DFT results

We ran r²SCAN on an O atom (bonded to 1 In and 2 Ga; 3.04 Å from the defect) at an O vacancy holding one H (charge +1; as H on metal; the missing O was bonded to 2 In and 1 Ga; nearest metals In at 1.9 Å, In at 2.1 Å, Ga at 2.8 Å, Zn at 3.3 Å and Ga at 3.4 Å) in amorphous In-Ga-Zn oxide (In:Ga:Zn = 1:3:2) (remark: not checked against measurements; a learned potential made the glass; without the cell's charged background, about 0.2 eV higher per unit of positive charge; with the core hole its sign may differ) and found that its initial-state O 1s core-level binding energy shift relative to the O average in the defect-free film is 0.09 eV and its initial-state O 1s core-level binding energy shift relative to the same atom in the defect-free structure is 0.05 eV.

When an O atom (bonded to 3 Ga; 3.35 Å from the defect) at an O vacancy holding one H (charge +1; as H on metal; the missing O was bonded to 2 Ga and 1 Zn; nearest metals Ga at 1.8 Å, Ga at 2.7 Å, Zn at 3.0 Å, Zn at 3.5 Å and Ga at 3.6 Å) in amorphous Ga-Zn oxide (Ga:Zn = 1:1) is calculated with r²SCAN (remark: not checked against measurements; a learned potential made the glass; without the cell's charged background, about 0.2 eV higher per unit of positive charge; with the core hole its sign may differ), the initial-state O 1s core-level binding energy shift relative to the O average in the defect-free film is 0.73 eV and the initial-state O 1s core-level binding energy shift relative to the same atom in the defect-free structure is 0.34 eV.

We ran r²SCAN on an O atom (bonded to 3 Ga and 1 Zn; 2.84 Å from the defect) at interstitial H (charge +1; as a hydroxyl; nearest metals Zn at 2.5 Å, Ga at 2.6 Å, In at 2.6 Å, Ga at 2.8 Å and Ga at 2.8 Å) in amorphous InGaZnO_x (In/Ga/Zn molar ratio 1/4/1) (remark: not checked against measurements; a learned potential made the glass; includes a lasting rearrangement of the glass; without the cell's charged background, about 0.2 eV higher per unit of positive charge; with the core hole its sign may differ) and found that its initial-state O 1s core-level binding energy shift relative to the O average in the defect-free film is 0.33 eV and its initial-state O 1s core-level binding energy shift relative to the same atom in the defect-free structure is 0.01 eV.

We ran r²SCAN on an O atom (bonded to 2 In and 3 Zn; to 2 In and 2 Zn without the defect; 3.58 Å from the defect) at interstitial H (charge -1; as H on metal; nearest metals Zn at 1.7 Å, In at 1.8 Å, Zn at 2.8 Å, Ga at 3.1 Å and In at 3.2 Å) in amorphous InGaZnO_x (In/Ga/Zn molar ratio 3/1/1) (remark: not checked against measurements; a learned potential made the glass; usually not the lowest form at this charge; without the cell's charged background, about 0.2 eV higher per unit of positive charge; with the core hole its sign may differ) and found that its initial-state O 1s core-level binding energy shift relative to the O average in the defect-free film is -0.53 eV and its initial-state O 1s core-level binding energy shift relative to the same atom in the defect-free structure is 0.35 eV.

We ran r²SCAN on an O atom (bonded to 1 In, 1 Ga and 2 Zn; 3.03 Å from the defect) at an O vacancy with one H 2.2 Å away (charge -1; as H on metal; the missing O was bonded to 2 Ga and 1 Zn; the metals nearest to the vacant site are Ga at 1.6 Å, Ga at 1.6 Å, Zn at 2.1 Å, Ga at 3.2 Å and Zn at 3.4 Å) in melt-quenched amorphous InGaZnO$_{4}$ (quench rate 3 K/ps) (remark: not checked against measurements; a learned potential made the glass; metals trap two of the electrons, and in HSE06 such forms are almost never as stable as charge +1; without the cell's charged background, about 0.2 eV higher per unit of positive charge; with the core hole its sign may differ) and found that its initial-state O 1s core-level binding energy shift relative to the O average in the defect-free film is 0.29 eV and its initial-state O 1s core-level binding energy shift relative to the same atom in the defect-free structure is 0.09 eV.

When an O atom (bonded to 2 In and 1 Ga; 2.66 Å from the defect) at an O vacancy holding one H (charge -1; as H on metal; the missing O was bonded to 2 In and 1 Ga; nearest metals Ga at 1.8 Å, In at 2.0 Å, In at 2.4 Å, In at 3.4 Å and In at 3.5 Å) in indium gallium oxide (amorphous, 2 In per 1 Ga) is calculated with r²SCAN (remark: not checked against measurements; a learned potential made the glass; it may ionize in a larger cell; metals trap two of the electrons, and in HSE06 such forms are almost never as stable as charge +1; includes a lasting rearrangement of the glass; without the cell's charged background, about 0.2 eV higher per unit of positive charge; with the core hole its sign may differ), the initial-state O 1s core-level binding energy shift relative to the O average in the defect-free film is -0.36 eV and the initial-state O 1s core-level binding energy shift relative to the same atom in the defect-free structure is 0.33 eV.

We ran r²SCAN on an O atom (bonded to 2 Ga and 1 Zn; to 2 Ga and 2 Zn without the defect; 2.58 Å from the defect) at an O vacancy (charge +2; the missing O was bonded to 1 Ga and 2 Zn; nearest metals Zn at 1.8 Å, Zn at 1.8 Å, Ga at 2.9 Å, Zn at 3.1 Å and Zn at 3.5 Å) in gallium zinc oxide (amorphous, 1 Ga per 5 Zn) (remark: not checked against measurements; a learned potential made the glass; without the cell's charged background, about 0.2 eV higher per unit of positive charge; with the core hole its sign may differ) and found that its initial-state O 1s core-level binding energy shift relative to the O average in the defect-free film is 0.35 eV and its initial-state O 1s core-level binding energy shift relative to the same atom in the defect-free structure is 0.31 eV.

When an O atom (bonded to 1 In and 3 Zn; 3.05 Å from the defect) at an O vacancy (charge +2; the missing O was bonded to 1 In and 3 Zn; nearest metals Zn at 2.2 Å, Zn at 2.4 Å, Zn at 2.4 Å, In at 2.6 Å and Zn at 3.1 Å) in indium zinc oxide (amorphous, 1 In per 3 Zn) is calculated with r²SCAN (remark: not checked against measurements; a learned potential made the glass; without the cell's charged background, about 0.2 eV higher per unit of positive charge; with the core hole its sign may differ), the initial-state O 1s core-level binding energy shift relative to the O average in the defect-free film is 0.30 eV and the initial-state O 1s core-level binding energy shift relative to the same atom in the defect-free structure is 0.07 eV.

We ran r²SCAN on an O atom (bonded to 1 Ga and 3 Zn; 3.12 Å from the defect) at an O vacancy holding one H (charge -1; as H on metal; the missing O was bonded to 2 In and 1 Ga; nearest metals In at 1.9 Å, Ga at 1.9 Å, In at 2.4 Å, Zn at 2.6 Å and Zn at 3.3 Å) in amorphous In-Ga-Zn oxide (In:Ga:Zn = 2:1:3) (remark: not checked against measurements; a learned potential made the glass; it may ionize in a larger cell; metals trap two of the electrons, and in HSE06 such forms are almost never as stable as charge +1; without the cell's charged background, about 0.2 eV higher per unit of positive charge; with the core hole its sign may differ) and found that its initial-state O 1s core-level binding energy shift relative to the O average in the defect-free film is 0.27 eV and its initial-state O 1s core-level binding energy shift relative to the same atom in the defect-free structure is -0.01 eV.

We ran r²SCAN on an O atom (bonded to 2 Ga and 2 Zn; to 2 Ga and 1 Zn without the defect; 3.34 Å from the defect) at an O vacancy (charge 0; the missing O was bonded to 1 Ga and 2 Zn; nearest metals Zn at 1.6 Å, Ga at 1.6 Å, Zn at 2.1 Å, Zn at 3.3 Å and Ga at 3.3 Å) in amorphous InGaZnO_x (In/Ga/Zn molar ratio 1/1/2) (remark: not checked against measurements; a learned potential made the glass; includes a lasting rearrangement of the glass; with the core hole its sign may differ) and found that its initial-state O 1s core-level binding energy shift relative to the O average in the defect-free film is 0.34 eV and its initial-state O 1s core-level binding energy shift relative to the same atom in the defect-free structure is 0.01 eV.

When an O atom (bonded to 2 In and 2 Zn; 3.32 Å from the defect) at an O vacancy (charge +2; the missing O was bonded to 4 In; nearest metals In at 1.7 Å, In at 2.5 Å, In at 2.7 Å, In at 2.7 Å and Zn at 3.5 Å) in indium zinc oxide (amorphous, 1 In per 1 Zn) is calculated with r²SCAN (remark: not checked against measurements; a learned potential made the glass; the structure isn't a minimum in HSE06; without the cell's charged background, about 0.2 eV higher per unit of positive charge; with the core hole its sign may differ), the initial-state O 1s core-level binding energy shift relative to the O average in the defect-free film is 0.40 eV and the initial-state O 1s core-level binding energy shift relative to the same atom in the defect-free structure is 0.11 eV.

When an O atom (bonded to 1 Ga and 2 Zn; 3.55 Å from the defect) at an O vacancy (charge +2; the missing O was bonded to 1 Ga and 3 Zn; nearest metals Ga at 2.0 Å, Zn at 2.1 Å, Zn at 2.7 Å, Zn at 2.8 Å and Ga at 3.4 Å) in amorphous In-Ga-Zn oxide (In:Ga:Zn = 1:3:6) is calculated with r²SCAN (remark: not checked against measurements; a learned potential made the glass; without the cell's charged background, about 0.2 eV higher per unit of positive charge; with the core hole its sign may differ), the initial-state O 1s core-level binding energy shift relative to the O average in the defect-free film is 0.28 eV and the initial-state O 1s core-level binding energy shift relative to the same atom in the defect-free structure is 0.08 eV.